First-principles data

LiK2BiCl6 (space group R3, No. 146) by HSE06 => calculated smallest direct gap 4.948 eV
As2Se3 (arsenic triselenide) (space group R-3m, No. 166), biaxially strained by +2.4% in the (0001) plane by HSE06+D3 => calculated band gap 0.63 eV; vs measured: unstrained As2Se3 (amorphous): optical gap 1.76 eV (Tauc plot)
MgSn3S2Se2 (space group R-3m, No. 166) by BEEF-vdW => density of states within about 0.2 eV of the Fermi level 0.034 states/eV per atom
Ga2Al2BP5 (space group R3m, No. 160), biaxially strained by +1% in the (10-10) plane by PBEsol => energy relative to the unstrained cell 2.254 meV/atom, mean in-plane stress, positive in tension 1.927 GPa
In4RhCu (space group I422, No. 97) by HSE06 => volume 19.7 Å³/atom
MgYAu2 (space group P6_3/mmc, No. 194) by r²SCAN+SOC => formation energy -0.86 eV/atom
Hf2TiIr9 (space group P-3m1, No. 164) by PET-OMAD-S (machine-learned potential) => transverse speed of sound in a polycrystal 2.806 km/s, elastic Debye temperature 378.8 K
ordered Hf0.5Zr0.5Mo (space group Fm-3m, No. 225) by PBEsol => lowest optical phonon at the zone centre (negative if imaginary) 112.6 cm⁻¹
Sr2NiP (space group Amm2, No. 38) by PBEsol => calculated band gap 0.00 eV
TiCu2Al (space group Fm-3m, No. 225), uniaxial strain ∥ [110]: +1.5% by HSE06 => lowest optical phonon at the zone centre (negative if imaginary) 142.0 cm⁻¹
ordered CdSe0.2Te0.8 (space group I-4m2, No. 119) by Stillinger-Weber (force field) => elastic constant C44 25.29 GPa, Poisson's ratio (Hill average) 0.292, longitudinal speed of sound in a polycrystal 3.538 km/s, transverse speed of sound in a polycrystal 1.917 km/s, elastic Debye temperature 199.2 K
CuHgInTe3 (space group Cm, No. 8) by r²SCAN (remark: without LO-TO splitting) => highest zone-center phonon frequency 174 cm-1
chalcopyrite zinc silicon nitride, biaxially strained by -1% in the (001) plane by HSE06 => calculated band gap 4.68 eV
Cs2NaIrCl6 (space group Fm-3m, No. 225), uniaxial strain ∥ [110]: +0.8% by PBEsol => static dielectric constant 7.1
ordered Cd0.4Zn0.6Se (space group R3m, No. 160), same cell size and shape as Cd2Zn3S5 by HSE06 => calculated band gap 2.08 eV
In2Al2AsBi3 (space group R3m, No. 160) by PBEsol => elastic constant C44 17.36 GPa, Poisson's ratio (Hill average) 0.306, longitudinal speed of sound in a polycrystal 3.295 km/s, transverse speed of sound in a polycrystal 1.742 km/s, elastic Debye temperature 181.9 K